First-principles data

With r²SCAN, we obtain for Co-site Ru at the Σ11 symmetric tilt grain boundary with (113) boundary plane and [1-10] tilt axis in fluorite CoSi2 (on a Co site at a distance of 3.6 Å from the grain boundary plane, 1 solute atom per 0.94 nm² of boundary) (remark: not checked against measurements) a ΔE_seg from a substitutional site in bulk CoSi2 (negative = attractive) of -0.26 eV.